aqueous-phase reaction of HF, with H3O⁺, on GeH3-H that breaks its Ge-H bond, 3 further explicit waters, etchant at 1 mol/L, its parts already together, direct path with no adduct; LC-ωPBE-D3(BJ)/SMD//B3LYP-D4 (remark: this method missed its lab check); G_rel of the reactant complex (RC) at 25 °C, with the infinitely separated reactants set to zero: 25.8 kJ/mol; free energy barrier measured from the isolated reactants at 25 °C for forming Ge–F and breaking Ge–H with 3 H transfers: 137.6 kJ/mol; free energy of the product complex with respect to the isolated reactants at 25 °C: 17.1 kJ/mol
the aqueous cleavage of the Si-F bond of Si(OH)3-F by acid hydrolysis with H3O⁺, 1 further explicit water, etchant at 1 mol/L, associative path; LC-ωPBE-D3(BJ)/SMD//B3LYP-D4 (remark: this method missed its lab check; with so few waters the separated reactants lie too high, so the etchant seems too reactive); G_rel of the reactant complex (RC) at 25 °C, with the infinitely separated reactants set to zero: 29.8 kJ/mol; first transition-state free energy referenced to the reactants at infinite separation (silicon–oxygen bond formation, 25 °C): 66.1 kJ/mol; free energy of the adduct intermediate relative to the isolated reactants at 25 °C: 59.5 kJ/mol; Gibbs free energy of TS2 (Si–F bond cleavage with H transfer) relative to the separated reactants at 25 °C: 114.3 kJ/mol; free energy of the product complex with respect to the isolated reactants at 25 °C: 73.3 kJ/mol
Ge-Ge bond oxidation of GeH(GeH3)(OH)-GeH3 (germanium cluster model) by H2O2 with HF in aqueous solution, 3 further explicit waters, etchant at 1 mol/L, its parts already together, multistep oxidation; LC-ωPBE-D3(BJ)/SMD//B3LYP-D4 (remark: this method missed its lab check); G_rel of the reactant complex (RC) at 25 °C, with the infinitely separated reactants set to zero: 13.4 kJ/mol; free energy of the adduct intermediate relative to the isolated reactants at 25 °C: 23.1 kJ/mol; second transition-state free energy at 25 °C for germanium–oxygen bond formation with hydrogen transfer and cleavage of the Ge–Ge and O–O bonds, referenced to infinitely separated reactants: 154.1 kJ/mol; free energy of the product complex with respect to the isolated reactants at 25 °C: -363.2 kJ/mol
aqueous Ga(NH2)2(NH3)-NHGa(NH2)2(NH3) + HF reaction (Ga–N cleavage, GaN cluster model), 3 further explicit waters, etchant at 1 mol/L, a path on which the metal first binds the new group; ωB97M-V/C-PCM//B3LYP-D4 (remark: this method missed its lab check; includes the metal's uptake of water; the metal may hold too few waters; forms with a further bridge, which can be much lower, were left out); G_rel of the reactant complex (RC) at 25 °C, with the infinitely separated reactants set to zero: -149.6 kJ/mol; first transition-state free energy referenced to the reactants at infinite separation (gallium–fluorine bond formation, 25 °C): -96.9 kJ/mol; G_rel of the intermediate after coordination of a new non-water ligand to the metal and before bond cleavage (25 °C, reference: separated reactants): -123.2 kJ/mol; G_rel(TS2) at 25 °C (Ga–N bond rupture, isolated reactants = 0): -84.0 kJ/mol; free energy of the product complex with respect to the isolated reactants at 25 °C: -135.3 kJ/mol
Si-Si cleavage reaction between F⁻(aq) and the Si(SiH3)F2-SiH3 cluster model of silicon, no further explicit waters, etchant at 1 mol/L, associative path; DLPNO-CCSD(T)/CBS//B3LYP-D4 plus ωB97M-V/SMD solvation (remark: this method missed its lab check; with so few waters the separated reactants lie too high, so the etchant seems too reactive); G_rel of the reactant complex (RC) at 25 °C, with the infinitely separated reactants set to zero: 16.5 kJ/mol; free energy of the adduct intermediate relative to the isolated reactants at 25 °C: -89.5 kJ/mol; free energy of the product complex with respect to the isolated reactants at 25 °C: -29.9 kJ/mol
cleavage of the Al-O bond in Al(OH)2(H2O)-OSi(OH)3 (a model cluster for Al silicate) by aqueous HF, 3 further explicit waters, etchant at 1 mol/L, a path on which the metal first binds the new group; PBE0-D3(BJ)/SMD//B3LYP-D4 (remark: this method missed its lab check; includes the metal's uptake of water; the metal may hold too few waters; forms with a further bridge, which can be much lower, were left out); G_rel of the reactant complex (RC) at 25 °C, with the infinitely separated reactants set to zero: -9.6 kJ/mol; relative free energy ΔG of IM1 at 25 °C (bond still intact, new ligand other than water at the metal centre, separated reactants taken as zero): -47.6 kJ/mol; relative free energy of the second transition structure (H transfer) at 25 °C, with the sum of the isolated reactants set to zero: -23.1 kJ/mol
the aqueous cleavage of the Si-Si bond of SiH2(OH)-SiH3 (a cluster model of silicon) by NH2O⁻, 3 further explicit waters, etchant at 1 mol/L, associative path; PBE0-D3(BJ)/SMD//B3LYP-D4 (remark: this method missed its lab check); G_rel of the reactant complex (RC) at 25 °C, with the infinitely separated reactants set to zero: -19.0 kJ/mol; first transition-state free energy referenced to the reactants at infinite separation (silicon–oxygen bond formation, 25 °C): 12.7 kJ/mol; Gibbs energy change from the separated reactants to the first intermediate (adduct) at 25 °C: -8.6 kJ/mol; Gibbs free energy of TS2 (Si–Si bond cleavage) relative to the separated reactants at 25 °C: 20.8 kJ/mol; Gibbs free energy of the second intermediate (bond cleaved, new group on the central atom) relative to the separated reactants at 25 °C: -4.2 kJ/mol; ΔG‡ for H transfer via TS3 measured from the separated reactants at 25 °C: -1.1 kJ/mol
F⁻-mediated splitting of SiH2(OH)-Ge(SiH3)3 (SiGe model cluster) at its Si–Ge bond under aqueous conditions, 3 further explicit waters, etchant at 1 mol/L, associative path; LC-ωPBE-D3(BJ)/SMD//B3LYP-D4 (remark: this method missed its lab check); G_rel of the reactant complex (RC) at 25 °C, with the infinitely separated reactants set to zero: 23.1 kJ/mol; first transition-state free energy referenced to the reactants at infinite separation (silicon–fluorine bond formation, 25 °C): 42.5 kJ/mol; Gibbs free energy of the second intermediate (bond cleaved, new group on the central atom) relative to the separated reactants at 25 °C: 21.8 kJ/mol; ΔG‡ for H transfer via TS3 measured from the separated reactants at 25 °C: 38.0 kJ/mol; free energy of the product complex with respect to the isolated reactants at 25 °C: -23.5 kJ/mol
Ge–H bond of GeH2(SiH3)–H, a SiGe cluster model, cleaved by OH⁻ with N(CH3)4⁺ in water, 3 further explicit waters, etchant at 1 mol/L, its parts already together, direct path with no adduct; ωB97M-V/C-PCM//B3LYP-D4 (remark: this method missed its lab check); G_rel of the reactant complex (RC) at 25 °C, with the infinitely separated reactants set to zero: 35.1 kJ/mol; intermediate free energy referenced to the free reactants (bond broken, entering group bonded to the centre, 25 °C): 99.6 kJ/mol; free energy of the product complex with respect to the isolated reactants at 25 °C: 13.4 kJ/mol
Si-Si bond-breaking attack of OH⁻(aq) on the Si(SiH3)(OH)2-SiH3 cluster model of silicon, no further explicit waters, etchant at 1 mol/L, associative path; DLPNO-CCSD(T)/CBS//B3LYP-D4 plus ωB97M-V/SMD solvation (remark: this method missed its lab check; with so few waters the separated reactants lie too high, so the etchant seems too reactive); G_rel of the reactant complex (RC) at 25 °C, with the infinitely separated reactants set to zero: -57.4 kJ/mol; first transition-state free energy referenced to the reactants at infinite separation (silicon–oxygen bond formation, 25 °C): 1.6 kJ/mol; Gibbs energy change from the separated reactants to the first intermediate (adduct) at 25 °C: -41.3 kJ/mol; Gibbs free energy of TS2 (Si–Si bond cleavage) relative to the separated reactants at 25 °C: -37.9 kJ/mol; Gibbs free energy of the second intermediate (bond cleaved, new group on the central atom) relative to the separated reactants at 25 °C: -70.9 kJ/mol; ΔG‡ for H transfer via TS3 measured from the separated reactants at 25 °C: -63.3 kJ/mol
oxidative attack of HO2⁻ on the Si-C bond of Si(OH)F2-CH3 (a low-k organosilicate cluster model) in aqueous solution, 3 further explicit waters, etchant at 1 mol/L, multistep oxidation; r2SCAN-D4/SMD//B3LYP-D4 (remark: this method missed its lab check); G_rel of the reactant complex (RC) at 25 °C, with the infinitely separated reactants set to zero: -22.2 kJ/mol; first transition-state free energy referenced to the reactants at infinite separation (silicon–oxygen bond formation, 25 °C): 17.5 kJ/mol; free energy of the adduct intermediate relative to the isolated reactants at 25 °C: -10.1 kJ/mol; Gibbs energy of the second transition state relative to the separated reactants (C-O forms, Si-C breaks and O-O breaks, 25 °C): 33.8 kJ/mol; free energy of the product complex with respect to the isolated reactants at 25 °C: -357.5 kJ/mol
aqueous cleavage of the Si-H bond of Si-H at a corner of a ten-atom cage cut from silicon and capped with H, as on a (111) face (a cluster model of silicon) by NH2O⁻, 3 further explicit waters, etchant at 1 mol/L, associative path; PBE0-D3(BJ)/SMD//B3LYP-D4 (remark: this method missed its lab check); G_rel of the reactant complex (RC) at 25 °C, with the infinitely separated reactants set to zero: 24.5 kJ/mol; first transition-state free energy referenced to the reactants at infinite separation (silicon–oxygen bond formation, 25 °C): 37.3 kJ/mol; Gibbs energy change from the separated reactants to the first intermediate (adduct) at 25 °C: 10.0 kJ/mol; G_rel(TS2) at 25 °C (Si–H bond rupture, isolated reactants = 0): 101.5 kJ/mol; Gibbs free energy of the second intermediate (bond cleaved, new group on the central atom) relative to the separated reactants at 25 °C: 78.8 kJ/mol; ΔG‡ for H transfer via TS3 measured from the separated reactants at 25 °C: 85.2 kJ/mol
Si-N bond-breaking reaction in wet etching of silicon nitride (modeled as a Si(NH2)(OH)2-NHSiH3 cluster) by aqueous OH⁻ with N(CH3)4⁺, 3 further explicit waters, etchant at 1 mol/L, its parts already together, associative path; PBE0-D3(BJ)/SMD//B3LYP-D4 (remark: this method missed its lab check); G_rel of the reactant complex (RC) at 25 °C, with the infinitely separated reactants set to zero: -14.6 kJ/mol; G(TS1) − G(separated reactants) for Si–O bond formation with H transfer at 25 °C: 42.3 kJ/mol; Gibbs energy change from the separated reactants to the first intermediate (adduct) at 25 °C: 17.8 kJ/mol; G(TS2, 2 H transfers) − G(separated reactants) at 25 °C: 25.3 kJ/mol; G_rel of intermediate 2 (adduct, 25 °C, reference: reactants at infinite separation): -8.0 kJ/mol; Gibbs free energy at 25 °C of the 3rd activated complex (Si-N bond scission plus 2 hydrogen transfers) minus that of the isolated reactants: 44.9 kJ/mol
aqueous-phase oxidation of the Si-Si bond of SiH3-SiH3 (Si cluster model) by HO2⁻, 6 further explicit waters, etchant at 1 mol/L, multistep oxidation; ωB97M-V/SMD//B3LYP-D4 (remark: this method missed its lab check); G_rel of the reactant complex (RC) at 25 °C, with the infinitely separated reactants set to zero: 18.8 kJ/mol; first transition-state free energy referenced to the reactants at infinite separation (silicon–oxygen bond formation, 25 °C): 33.8 kJ/mol; G_rel (intermediate, scissile bond intact, 25 °C, zero at separated reactants): 24.6 kJ/mol; Gibbs free energy of TS2 (Si–O bond formation, Si–Si and O–O bond cleavage) relative to the separated reactants at 25 °C: 63.7 kJ/mol; free energy of the product complex with respect to the isolated reactants at 25 °C: -499.9 kJ/mol
Si–Ge bond-breaking reaction in the etching of SiGe by aqueous OH⁻ with N(CH3)4⁺, modeled by the SiH(GeH3)2-GeH3 cluster, 3 further explicit waters, etchant at 1 mol/L, its parts already together, associative path; PBE0-D3(BJ)/SMD//B3LYP-D4 (remark: this method missed its lab check); G_rel of the reactant complex (RC) at 25 °C, with the infinitely separated reactants set to zero: 24.6 kJ/mol; first transition-state free energy referenced to the reactants at infinite separation (silicon–oxygen bond formation, 25 °C): 52.1 kJ/mol; Gibbs energy change from the separated reactants to the first intermediate (adduct) at 25 °C: 27.2 kJ/mol; Gibbs free energy of the second intermediate (bond cleaved, new group on the central atom) relative to the separated reactants at 25 °C: 20.1 kJ/mol; ΔG‡ for H transfer via TS3 measured from the separated reactants at 25 °C: 27.5 kJ/mol; free energy of the product complex with respect to the isolated reactants at 25 °C: -33.9 kJ/mol
combined attack of HF and H3O⁺ on a Ga(OH)2(H2O)-OGa(OH)2(H2O) cluster representing Ga2O3 with Ga–O bond rupture in aqueous medium, 3 further explicit waters, etchant at 1 mol/L, its parts already together, a path on which the metal first binds the new group; ωB97M-V/SMD//B3LYP-D4 (remark: this method missed its lab check; includes the metal's uptake of water; the metal may hold too few waters; forms with a further bridge, which can be much lower, were left out); G_rel of the reactant complex (RC) at 25 °C, with the infinitely separated reactants set to zero: -57.0 kJ/mol; first transition-state free energy referenced to the reactants at infinite separation (gallium–fluorine bond formation, 25 °C): -39.6 kJ/mol; free energy of the product complex with respect to the isolated reactants at 25 °C: -71.3 kJ/mol
aqueous Ti(OH)3-OTi(OH)3 + H3PO4 reaction (Ti–O cleavage, TiO2 cluster model), no further explicit waters, etchant at 1 mol/L, a path on which the metal first binds the new group; LC-ωPBE-D3(BJ)/SMD//B3LYP-D4 (remark: this method missed its lab check; includes the metal's uptake of water; the metal may hold too few waters; forms with a further bridge, which can be much lower, were left out); G_rel of the reactant complex (RC) at 25 °C, with the infinitely separated reactants set to zero: -16.3 kJ/mol; first transition-state free energy referenced to the reactants at infinite separation (titanium–oxygen bond formation, 25 °C): -8.2 kJ/mol; relative free energy ΔG of IM1 at 25 °C (bond still intact, new ligand other than water at the metal centre, separated reactants taken as zero): -38.0 kJ/mol; ΔG of TS2 vs. separated reactants (Ti–O formation, 25 °C): -25.5 kJ/mol; Gibbs free energy of the second intermediate (bond intact, new non-water ligand on the metal) relative to the separated reactants at 25 °C: -39.5 kJ/mol; ΔG(separated reactants → Ti-O cleavage TS3) at 25 °C: 11.8 kJ/mol
oxidative reaction between the HO2⁻ ion and the Si–H bond of Si(SiH3)3–H (a molecular model of silicon) in aqueous medium, 2 further explicit waters, etchant at 1 mol/L, multistep oxidation; r2SCAN-D4/SMD//B3LYP-D4 (remark: this method missed its lab check); G_rel of the reactant complex (RC) at 25 °C, with the infinitely separated reactants set to zero: 29.6 kJ/mol; first transition-state free energy referenced to the reactants at infinite separation (silicon–oxygen bond formation, 25 °C): 34.9 kJ/mol; free energy of the adduct intermediate relative to the isolated reactants at 25 °C: 26.7 kJ/mol; TS2 free energy relative to the sum of the isolated reactants (H-O forms as Si-H and O-O break with H transfer, T = 25 °C): 45.8 kJ/mol; free energy of the product complex with respect to the isolated reactants at 25 °C: -404.3 kJ/mol
aqueous Si(GeH3)(OH)2-GeH3 + HF reaction (Si–Ge cleavage, SiGe cluster model), 2 further explicit waters, etchant at 1 mol/L, associative path; ωB97M-V/C-PCM//B3LYP-D4 (remark: this method missed its lab check); G_rel of the reactant complex (RC) at 25 °C, with the infinitely separated reactants set to zero: 23.2 kJ/mol; relative Gibbs free energy of TS1 (Si-F bond forming and 2 H transfers, 25 °C, separated reactants set to zero): 69.5 kJ/mol; Gibbs energy change from the separated reactants to the first intermediate (adduct) at 25 °C: 59.4 kJ/mol; G_rel(TS2) at 25 °C (Si–Ge bond rupture, isolated reactants = 0): 75.4 kJ/mol; Gibbs free energy of the second intermediate (bond cleaved, new group on the central atom) relative to the separated reactants at 25 °C: 68.1 kJ/mol; free energy of the product complex with respect to the isolated reactants at 25 °C: -94.5 kJ/mol
the aqueous cleavage of the Sc-O bond of Sc(OH)2(H2O)-OSc(OH)2(H2O) (a cluster model of Sc2O3) by H2O2 (keeping its O-O bond), 3 further explicit waters, etchant at 1 mol/L, a path on which the metal first binds the new group; ωB97M-V/C-PCM//B3LYP-D4 (remark: this method missed its lab check; includes the metal's uptake of water; the metal may hold too few waters; forms with a further bridge, which can be much lower, were left out); G_rel of the reactant complex (RC) at 25 °C, with the infinitely separated reactants set to zero: -92.0 kJ/mol; first transition-state free energy referenced to the reactants at infinite separation (scandium–oxygen bond formation, 25 °C): -83.2 kJ/mol; relative free energy ΔG of IM1 at 25 °C (bond still intact, new ligand other than water at the metal centre, separated reactants taken as zero): -100.5 kJ/mol; Gibbs free energy of the second intermediate (bond intact, new non-water ligand on the metal) relative to the separated reactants at 25 °C: -110.5 kJ/mol; ΔG(separated reactants → Sc-O cleavage TS3) at 25 °C: -72.3 kJ/mol; free energy of the product complex with respect to the isolated reactants at 25 °C: -85.8 kJ/mol
the aqueous cleavage of the Si-N bond of Si(CH3)(NH2)2-NHSiH3 (a cluster model of SiCN) by two HF, 3 further explicit waters, etchant at 1 mol/L, its parts already together, associative path; PBE0-D3(BJ)/SMD//B3LYP-D4 (remark: this method missed its lab check); G_rel of the reactant complex (RC) at 25 °C, with the infinitely separated reactants set to zero: -10.1 kJ/mol; Gibbs energy change from the separated reactants to the first intermediate (adduct) at 25 °C: -37.8 kJ/mol; G_rel of intermediate 2 (adduct, 25 °C, reference: reactants at infinite separation): -67.8 kJ/mol; Gibbs energy of the third activated complex (Si-F bond forming) minus the summed Gibbs energies of the individual reactants at 25 °C: -41.5 kJ/mol; G_rel of the 3rd intermediate (adduct, T = 25 °C, zero at isolated reactants): -73.2 kJ/mol; fourth transition-state free energy with respect to infinitely separated reactants (hydrogen transfer, 25 °C): -50.8 kJ/mol
the aqueous cleavage of the Ge-Si bond of GeH2-Si on an edge of a ten-atom cage cut from silicon and capped with H, as on a (100) face, with Si elsewhere (a cluster model of SiGe) by OH⁻, 3 further explicit waters, etchant at 1 mol/L, direct path with no adduct; LC-ωPBE-D3(BJ)/SMD//B3LYP-D4 (remark: this method missed its lab check); G_rel of the reactant complex (RC) at 25 °C, with the infinitely separated reactants set to zero: 30.9 kJ/mol; intermediate free energy referenced to the free reactants (bond broken, entering group bonded to the centre, 25 °C): 104.2 kJ/mol; relative free energy of the second transition structure (H transfer) at 25 °C, with the sum of the isolated reactants set to zero: 131.5 kJ/mol; free energy of the product complex with respect to the isolated reactants at 25 °C: 56.7 kJ/mol
the aqueous cleavage of the Si-N bond of SiF3-NHBH2 (a cluster model of SiBN) by water (helped by H3PO4), 3 further explicit waters, etchant at 1 mol/L, associative path; PBE0-D3(BJ)/SMD//B3LYP-D4 (remark: this method missed its lab check); G_rel of the reactant complex (RC) at 25 °C, with the infinitely separated reactants set to zero: 24.8 kJ/mol; Gibbs energy change from the separated reactants to the first intermediate (adduct) at 25 °C: 18.2 kJ/mol; relative free energy of the second transition structure (H transfer) at 25 °C, with the sum of the isolated reactants set to zero: 18.5 kJ/mol; G_rel of intermediate 2 (adduct, 25 °C, reference: reactants at infinite separation): 13.0 kJ/mol; ΔG‡ for H transfer via TS3 measured from the separated reactants at 25 °C: 59.0 kJ/mol; G_rel of the 3rd intermediate (adduct, T = 25 °C, zero at isolated reactants): 27.0 kJ/mol
bond-breaking attack by aqueous F⁻, with NH4⁺ present, on the Si–O bond of the low-k SiOCH model cluster Si(CH3)2(OH)–OSi(OH)3, 3 further explicit waters, etchant at 1 mol/L, its parts already together, associative path; LC-ωPBE-D3(BJ)/SMD//B3LYP-D4 (remark: this method missed its lab check); G_rel of the reactant complex (RC) at 25 °C, with the infinitely separated reactants set to zero: 7.4 kJ/mol; first transition-state free energy referenced to the reactants at infinite separation (silicon–fluorine bond formation, 25 °C): 76.7 kJ/mol; free energy of the adduct intermediate relative to the isolated reactants at 25 °C: 55.6 kJ/mol; Gibbs free energy of TS2 (Si–O bond cleavage with H transfer) relative to the separated reactants at 25 °C: 75.2 kJ/mol; free energy of the product complex with respect to the isolated reactants at 25 °C: 37.3 kJ/mol